Computed values

Within r²SCAN, Tl<sub>3</sub>AsSe<sub>2</sub>S in Cm is found to have an average volume per atom of 29.4 A^3/atom.
HgZnSeTe in P3m1 was studied in r²SCAN, where its average volume per atom equals 28.9 A^3/atom.
ZrTi<sub>3</sub>S<sub>7</sub>O in Cm was studied in SevenNet-0+D3(BJ) (machine-learned potential), where its average volume per atom equals 19.5 A^3/atom.
Co<sub>6</sub>NiRuSi<sub>16</sub> in Fm-3m was studied in GGA-PBEsol, where its average volume per atom equals 12.9 A^3/atom.
Within GGA-PBEsol, SiGeN<sub>2</sub>O in Cc is found to have an average volume per atom of 12.9 A^3/atom.
Tl<sub>3</sub>AsSeS<sub>2</sub> in Cm was studied in GGA-PBE, where its average volume per atom equals 30.1 A^3/atom.
Ag<sub>4</sub>CaCdN<sub>2</sub>I<sub>2</sub> in I4/mmm was studied in GGA-PBE, where its average volume per atom equals 20.5 A^3/atom.
OsRuAl<sub>4</sub> in C2/m was studied in PET-OMAD-S (machine-learned potential), where its average volume per atom equals 13.7 A^3/atom.
Cr<sub>3</sub>NiSb<sub>4</sub> in P-3m1 was studied in GGA-PBEsol, where its average volume per atom equals 18.7 A^3/atom.
TiWSe4 in P-6m2 was studied in r2SCAN+rVV10, where its average volume per atom equals 21.4 A^3/atom.
BaGa<sub>5</sub> in P6/mmm was studied in r²SCAN, where its average volume per atom equals 22.4 A^3/atom.
Within SevenNet-l3i5 (machine-learned potential), TaSiC<sub>2</sub> in P3m1 is found to have an average volume per atom of 12.4 A^3/atom.